First-principles data

1. Sc3CdC [Pm-3m]: vdW-DF-cx shear modulus (Hill average) 52.01 GPa, Young's modulus (Hill average) 132.9 GPa, elastic constant C11 145.2 GPa, elastic constant C12 76.93 GPa, elastic constant C44 68.97 GPa
2. TiNbCo3Al3 [R-3m]: PBEsol lattice constant a 5.355 Å, lattice constant c 12.73 Å